First-principles data

## rutile TiO2 with 4 Al for Ti and 2 O vacancies in 16 formula units, lowest arrangement found, stress-free
LDA results
remark: not checked against measurements
energy relative to 0.75 rutile TiO2 + 0.125 corundum Al2O3: 178.1 meV per formula unit